| formula | space group | theory | transverse wave speed cT in a polycrystalline solid [km/s] | Debye temperature ΘD from the average sound velocity [K] |
|---|---|---|---|---|
| AuSb | P21/m | DFT (PBEsol) | 1.434 | 172.6 |